formula; system; method; remark; result
B at the (20-21)[1-210] symmetric tilt grain boundary of hcp Ru; one segregated atom for every 0.72 nm² of boundary; DFT (PBEsol); only its sign in r2SCAN was checked against measurements; Rice-Wang change in cleavage work per impurity atom (negative when embrittling), impurity at its minimum-energy site on either cleaved surface -0.52 eV
Ag at the coincidence interface of Cu(111) with Ta-terminated trigonal Ta2N(0001); one solute atom per 0.72 nm², matched at 13:9 surface cells, rotated by 13.9°, Ta2N strained by -1.2% and -1.2%; DFT (PBEsol); "the same calculation in r2SCAN missed its lab check; an idealized interface, with no sites tried inside the Ta2N; the conductor would break within itself first"; change in ideal work of separation per segregant atom, Rice-Wang thermodynamic model, segregant on the Ta2N fracture surface (negative if embrittling) -0.53 eV
Ru at the Cu(111)/TiN(111) coincidence interface with N-terminated TiN; 1 solute per 0.66 nm², 4:3 surface unit cell match, twist angle 30°, TiN strain -2.4% and -2.4%; RPBE; "the same calculation in r2SCAN missed its lab check; an idealized interface, with no sites tried inside the TiN; the two sides sheared, so it depends on the coverage"; Rice-Wang change in cleavage work per impurity atom (negative when embrittling), impurity left on the Cu side of the cleaved interface 0.48 eV
interstitial O at the coincidence interface of C54 TiSi2(001) with Ru(0001); one impurity atom per 0.79 nm², supercell of 1:3 surface unit cells, 29.9° in-plane rotation, 2% and 1.4% strain applied to ruthenium, indexed with a < b < c; RPBE; "the same calculation in r2SCAN missed its lab check; an idealized interface, with no sites tried inside the Ru; the conductor would break within itself first"; Rice-Wang change in cleavage work per impurity atom (negative when embrittling), impurity left on the Ru side of the cleaved interface -1.55 eV